Computed values

PBEsol gives Ag<sub>3</sub>Al<sub>8</sub>Ti [No. 21] a density of states within about 0.4 eV of the Fermi level of 0.434 states/eV per atom. PBE+D3 predicts that CuInO [No. 67] has a density of states within about 0.4 eV of the Fermi level of 0.175 states/eV per atom. PBE predicts that TaNb3O8 [Cmmm] has a density of states within about 0.4 eV of the Fermi level of 0.455 states/eV per atom. PBEsol predicts that Si<sub>2</sub>Sn [No. 12] (-1% [001] uniaxial strain) has a density of states within about 0.4 eV of the Fermi level of 0.150 states/eV per atom, an energy relative to the unstrained cell of 0.770 meV/atom and a uniaxial stress, positive in tension of -0.945 GPa. r2SCAN+rVV10 gives SeTe<sub>7</sub>W<sub>4</sub> [No. 6] a density of states within about 0.4 eV of the Fermi level of 0.242 states/eV per atom. LDA+SOC predicts that Li<sub>7</sub>Sn<sub>2</sub> [No. 65] (+1% [010] uniaxial strain) has a density of states within about 0.4 eV of the Fermi level of 0.166 states/eV per atom. rev-vdW-DF2 gives MoReS<sub>8</sub>Sn<sub>2</sub> [No. 156] a density of states within about 0.4 eV of the Fermi level of 0.235 states/eV per atom. r²SCAN predicts that YB4 [P4/mbm] has a density of states within about 0.4 eV of the Fermi level of 0.105 states/eV per atom.